VP in P-6m2 was studied in r²SCAN, where its resistivity times mean free path, ρλ (in the basal plane) equals 36.72 10⁻¹⁶ Ω m², its resistivity times mean free path, ρλ (along c) equals 24.28 10⁻¹⁶ Ω m² and its energy relative to the NiAs type structure equals 27.75 meV/atom.
CaGeIn4O8 in R3m was studied in rMS-RPBEl, where its volume equals 14 Å³/atom.
BaHN in I4mm was studied in AM05, where its volume equals 17 Å³/atom.
Within LDA, Pd3TeS2Se3 in P3m1 is found to have a density of states within about 0.2 eV of the Fermi level of 0.462 states/eV per atom.
AgSb3 in R-3m was studied in OFR2, where its density of states within about 0.2 eV of the Fermi level equals 0.503 states/eV per atom and its mean Fermi velocity equals 9.927 10⁵ m/s.
Within DD-r2SCANH, ZnBeSeTe in Pmm2 (+1% uniaxial deformation along [001]) is found to have a computed smallest direct gap of 2.611 eV.
Within LDA, AuCaBa2 in P4/mmm is found to have a computed band gap of 0.0 eV.
Within SevenNet-0 (machine-learned potential), La2Ba2O2Se2S in C2/m is found to have a shear modulus (Hill average) of 17.34 GPa, a Young's modulus (Hill average) of 44.67 GPa, a highest zone-centre vibration of the computed cell of 509.1 cm⁻¹, an energy of mixing from Ba2La2O2S3 and Ba2La2O2Se3 in the C2/m structure of -11.13 meV/atom, a Poisson's ratio (Hill average) of 0.288 and a longitudinal speed of sound in a polycrystal of 3.356 km/s.